Calculated properties

According to transition-state theory on optB88-vdW//r²SCAN+rVV10 (no better than guessing on published processes), the initial uptake of Hf(NO3)4 with no inhibitor on clean Co(0001) compared with amorphous SiO₂ with an OH density of 4.1 nm⁻² (precursor at 10 Pa) (remark: r2SCAN+rVV10 missed its lab check on sticking probabilities; first steps on ideal surfaces, not a film's selectivity; one patch of a glass that a learned potential made; the limits are for a further step that takes 1 s or no time; the slab has a lower form; this approach missed its lab check on selectivity; uptake on Co(0001) may be too high) has a lower bound on the uptake rate on Co(0001) relative to that on SiO₂ at 150 °C, as log10 of 0.0 and a log10(uptake rate on Co(0001) / uptake rate on SiO₂) at 150 °C, upper limit of 1.5.